Calculations on N on O's site next to P on Si's site in alpha-quartz SiO2 (space group P3221) (charge 0, C1 symmetry, local vibrational mode: the highest of 3, shared by the defect's P and N) with r2SCAN (remark: its lab check passed, but had no case like this) yield a harmonic wavenumber of 1404 cm^-1, a harmonic frequency ω with nitrogen-15 substituted for the defect's nitrogen-14 atom of 1369 cm^-1 and a harmonic wavenumber for ²⁸Si → ³⁰Si substitution at a site 1.65 Å from the N atom of the defect of 1403 cm^-1. With RPBE at r²SCAN's lattice, we obtain for a substitutional In impurity neighboring O at an interstitial site (In_Si–O_i) in diamond cubic elemental silicon (charge +1, Cs symmetry, local vibrational mode: the highest of 2, an asymmetric Si-O-Si stretch) (remark: the structure may be metastable in r2SCAN) an ω_harm (64-site cell, 1 k-point) of 911 cm^-1.